DFT results

| Crystal | Functional | Remark | log10(k1/s⁻¹), forward step, T = 200 °C | log10(k1/s⁻¹), forward step, T = 300 °C | log10(k1/s⁻¹), forward step, T = 400 °C |
|---|---|---|---|---|---|
| splitting of SiI2CH3* into CH3* and SiI2* on the tetragonal WSi2(112) surface with silicon as the outermost layer | harmonic transition-state theory on optB88-vdW//rev-vdW-DF2 | the same calculation in rev-vdW-DF2 missed its lab check on barriers; only an estimate, as no saddle converged | 0.9 | 3.0 | 4.4 |